Simulation summary

fluorinated m-HfO₂(001) with 7.6 bridging F/nm², N atom (bonded to 2 C and Si, and to Hf of the surface) of intact adsorbed SiMe3(NMe2), coverage 0.95 per nm² by r2SCAN ΔSCF on r2SCAN+rVV10 geometries (remark: its lab check passed, but had no case like this; one of several forms of this termination; the surface is metastable, as it has a lower form) => N 1s binding energy (referenced to the vacuum level of the adsorbate-free surface, calibrated to one measured line) 404.64 eV